{"compound": "clean Co(0001)", "system": "ordered monolayer of the carboxylic acid C13H26O2 (R-COOH → RCOO* + ½ H2, R = dodecyl), grafting density 4.76 molecules/nm², 1 per simulation cell", "method": "optB88-vdW on rev-vdW-DF2 geometries", "remark": "not checked against measurements; uncertain by about 0.2 μB", "change in the ferromagnetic slab's spin moment on coating [μB per molecule]": -0.1}